Simulation summary

potassium bismuth zinc chloride (KBiZn2Cl8) in R-3, #148 / r²SCAN+rVV10 / density of states effective mass for electrons: 1.2 m₀ / conduction band effective density of states Nc at 300 K: 3.5e+19 per cm³ / E_CB2 − E_CB1: 0.25 eV / effective mass (holes): 6.7 m₀ / density-of-states mass md* for holes: 10 m₀ / effective density of states in the valence band at 300 K: 8.1e+20 per cm³